Compound, Symmetry, System, Method, Remark, Result
CrWB (100), Immm, 6.1 Å thick, DFT (PBEsol), -, work function Φ 4.48 eV
MgZn2SSe2, I-4m2, -, SevenNet-0 (machine-learned potential), -, softest optical mode frequency at q = 0 (negative if unstable) 71.64 1/cm
TlPdY, P31m, "In incorporated on the Tl sublattice, 1/9 substitution", SOGGA, -, DOS within ~0.4 eV of EF 0.623 states/eV per atom
Y2PdAuAl4, Amm2, -, DFT (PBEsol), -, volume per atom 18.7 Å^3/atom
CdMgS2, Pmmn, -, DFT (PBEsol), -, theoretical bandgap 1.20 eV
Sn2S3Te, P3m1, -, r²SCAN+D3(BJ), -, DOS within ~0.4 eV of EF 0.215 states/eV per atom
Bi2SSe2, -, "neutral Se monovacancy (3-fold site) in a sheet, 35-atom supercell, referenced to the pure elements", MACE-MPA-0 (machine-learned potential), -, energy of formation 1.45 eV
Sc3HfPd4, R-3m, "W substituting for Hf, 1 in 4", r²SCAN+SOC, -, DOS within ~0.4 eV of EF 0.719 states/eV per atom
Al3Cu7 (100), C2/m, 19.2 Å thick, DFT-LDA, -, work function Φ 4.40 eV
Tm, -, "(001) film, about 8 Å thick, with Y for the outermost Tm", PBEsol+U, doubtful, magnetization M 0.34 Bohr magnetons per atom
BaSiF6 (001), Fm-3m, 12.8 Å thick, hybrid DFT (HSE06), -, surface formation energy 0.26 J/m^2
Cr8WNb3, P3m1, "Zr incorporated on the Nb sublattice (next to 12 Cr, 3 Nb and 1 W), 1/9 substitution", DFT (PBEsol), -, DOS within ~0.4 eV of EF 1.169 states/eV per atom